| compound | symmetry | system | theory | remark | result |
|---|---|---|---|---|---|
| C1 Ga1 O1 Y1 | R$\bar{3}$m, no. 166 | - | SevenNet-l3i5+D3(BJ) (machine-learned potential) | - | lowest zone-centre optic mode frequency (negative when imaginary) 88.15 1/cm |
| AgPO3 | C2/m | on the lattice of AgAsO3 | evGW0@r²SCAN | - | calculated minimum vertical band gap 2.418 eV |
| Al1 Fe1 O4 | P2$_1$/c, no. 14 | - | HSE12s | not the ground state | magnetic moment 0.50 Bohr magnetons per atom |
| AgAsO3 | C2/m | - | r²SCAN-L | doubtful | directionally averaged hole effective mass (harmonic mean) 0.892 m_e |
| Br1 H3 Sr2 | P$\bar{3}$m1, no. 164 | - | GW (G₀W₀@r²SCAN) | - | calculated energy band gap 4.05 eV |
| B2 Co3 Sc1 | P6/mmm, no. 191 | uniaxial strain ε = +2% along [11$\bar{2}$0] | HSE | - | electronic density of states near the Fermi level (within about 0.2 eV) 0.246 states/eV per atom; strain-induced change in total energy 3.978 meV per atom; stress along the uniaxial loading direction (positive for tension) 6.769 GPa |
| Ge4 S1 Se1 Te2 | R3m, no. 160 | -0.5% (0001) biaxial strain | PET-OMat-S (machine-learned potential) | without LO-TO splitting | highest phonon wavenumber at q = 0 (without LO–TO splitting) 234 1/cm |
| Hf2In2N | R-3m | at 12 GPa | r²SCAN | - | cell parameter a 3.152 angstrom; c-axis length 29.91 angstrom; ρ$_{calc}$ 11.63 g/cm³; average nearest-neighbor distance 2.416 angstrom; shortest N nearest-neighbour distance 2.207 angstrom; maximum first-shell N–neighbour separation r$_{max}$ 2.207 angstrom |
| Pb1 Sn1 Te2 | P4/mmm, no. 123 | - | PBE0 | doubtful: it includes the strain energy of another functional's geometry | enthalpy of mixing ΔH$_{mix}$ from the Fm$\bar{3}$m end members PbTe and SnTe -12.99 meV per atom |
| Cs2NaFeCl6 double perovskite | Fm-3m | +1.5% shear strain between [001] and [110] | mBEEF | - | magnetic moment 0.50 Bohr magnetons per atom |
| Ag1 Se2 Y1 | P3m1, no. 156 | - | PET-OMAD-S (machine-learned potential) | - | Voigt–Reuss–Hill shear modulus 15.27 GPa; Young's modulus (Voigt–Reuss–Hill average) 42.19 GPa; C11 92.06 GPa; C12 44.38 GPa; C13 46.26 GPa; C33 79.48 GPa |
| Pb4 S1 Se1 Te2 | R3m, no. 160 | - | GGA-PBEsol | - | directionally averaged hole effective mass (harmonic mean) 0.109 m_e; Voigt–Reuss–Hill shear modulus 28.71 GPa; Young's modulus (Voigt–Reuss–Hill average) 72.33 GPa; C11 87.02 GPa; C12 25.48 GPa |